Simulation summary

## zinc-doped SiGe (F-43m) with a dopant concentration of 3.7×10²⁰ atoms/cm³ (1.56% of the silicon replaced), ordered alloy supercell, periodic charge-neutral doping, pristine r2SCAN lattice constants, SOC not included
LAK on r²SCAN geometries results
remark: not checked against measurements
p/NA: 2

## GaAlAs2:Mg (P-4m2, [Mg] = 6.8×10²⁰ cm⁻³, 6.25% of Al sites), ordered alloy supercell, periodic charge-neutral doping, pristine r2SCAN lattice constants, SOC not included
TASK on r²SCAN geometries results
remark: not checked against measurements
p/NA: 1

## heavily silicon-doped GaAlAs2 (P-4m2) with 6.25% arsenic-site substitution (1.4×10²¹ cm⁻³), ordered alloy supercell, periodic charge-neutral doping, pristine r2SCAN lattice constants, SOC not included
r²SCAN results
remark: not checked against measurements
p/NA: 1

## beryllium-doped AlAs (F-43m) with a dopant concentration of 6.8×10²⁰ atoms/cm³ (3.12% of the aluminum replaced), periodic charge-neutral doping, pristine r2SCAN lattice constants, SOC not included
r²SCAN results
remark: not checked against measurements
p/NA: 1

## GaAlAs2 (P-4m2) with Be on 6.25% of the Ga sites (6.8×10²⁰ cm⁻³), ordered alloy, periodic array of neutral dopants, at the undoped r2SCAN lattice, no spin-orbit coupling
TASK on r²SCAN geometries results
remark: not checked against measurements
p/NA: 1

## nitrogen-doped CdTe (F-43m) with a dopant concentration of 2.3×10²⁰ atoms/cm³ (1.56% of the tellurium replaced), ordered neutral dopants, r2SCAN+rVV10 lattice parameters of the pristine host, spin-orbit coupling neglected
TASK on r²SCAN geometries results
remark: not checked against measurements
p/NA: 1

## 2H-WSe2 (P63/mmc) with V on 4.17% of the W sites (6.7×10²⁰ cm⁻³), bulk layered crystal, periodic array of neutral dopants, at the undoped r2SCAN+rVV10 lattice, no spin-orbit coupling
LAK on r²SCAN+rVV10 geometries results
remark: not checked against measurements
p/NA: 1

## cadmium-doped GaP (F-43m) with a dopant concentration of 3.9×10²⁰ atoms/cm³ (1.56% of the gallium replaced), periodic charge-neutral doping, pristine r2SCAN lattice constants, SOC not included
r²SCAN results
remark: not checked against measurements
p/NA: 1

## lithium-doped CdTe (F-43m) with a dopant concentration of 9.0×10²⁰ atoms/cm³ (6.25% of the cadmium replaced), ordered neutral dopants, r2SCAN+rVV10 lattice parameters of the pristine host, spin-orbit coupling neglected
LAK on r²SCAN geometries results
remark: not checked against measurements
p/NA: 1